First-principles data

AlB2-type zirconium boride, S_B, 1-in-16 replacement / DFT (PBEsol) / ΔE_sub 3.70 eV
Ba₂Au₃AgGa₄ (C222), La_Ba, 1-in-6 replacement / DFT (r2SCAN) / ΔE_sub -0.54 eV
Ti₅Ni₇ (P3̄m1), Cu_Ni (12-fold site), 1-in-21 replacement / DFT (PBEsol) / ΔE_sub 0.64 eV
HfCuSn (P31m), Zn substituting for Cu, 1 in 9 / DFT (r2SCAN) / ΔE_sub 0.42 eV
V₃Fe (Pm3̄n), Mn_Fe, 1-in-8 replacement / DFT-LDA (remark: doubtful: it includes the strain energy of another functional's geometry) / ΔE_sub 0.38 eV
InTe (Fm-3m), W substituting for In, 1 in 16 / r2SCAN+SOC / ΔE_sub 2.38 eV
LaMnAl₁₁ (P1̄), Ni_Al (next to 10 Al), 1-in-22 replacement / DFT (r2SCAN) / ΔE_sub -1.61 eV
silver pyrotungstate (P1̄), substitutional vanadium on the W site (5-fold site), 1-in-8 replacement / PET-OMAD-S (machine-learned potential) / ΔE_sub 0.10 eV
B2 nickel monoaluminide (Pm3̄m), Ir_Ni, 1-in-16 replacement / SOGGA / ΔE_sub -0.35 eV
MgV₄S₈ (F4̄3m), Te_S (4-fold site), 1-in-32 replacement / DFT (r2SCAN) / ΔE_sub 1.61 eV
Ag₆SiSO₈ (I4₁/amd), Zr_Ag (5-fold site), 1-in-12 replacement / N12 (remark: doubtful: it includes the strain energy of another functional's geometry) / ΔE_sub -4.37 eV
YScSe₂ (P4/mmm), P_Se (next to 2 Sc and 4 Y), 1-in-16 replacement / hybrid DFT (HSE06) / ΔE_sub -0.48 eV
Ti6Ga2P (P-62m), Ge substituting for Ga, 1 in 6 / PET-OMat-S (machine-learned potential) / ΔE_sub -0.76 eV
Nb₂Zn₃Ga (R3̄m), Hf_Nb, 1-in-8 replacement / MS1 (remark: doubtful: it includes the strain energy of another functional's geometry) / ΔE_sub -0.16 eV
Y2BiO2 (I4/mmm), Ge substituting for Bi, 1 in 5 / DFT (r2SCAN) / ΔE_sub 1.19 eV
Sr₂AuIn₃ (Cm), Cd_In (site 3 of 3), 1-in-12 replacement / SevenNet-l3i5 (machine-learned potential) / ΔE_sub 0.14 eV